Calculated properties

Within r2SCAN meta-GGA, Ni4Al3Si [P4/mmm] is found to have a d<sub>NN</sub>(Ni–Si) of 2.38 Å and a d<sub>NN</sub>(Ni–Al) of 2.46 Å.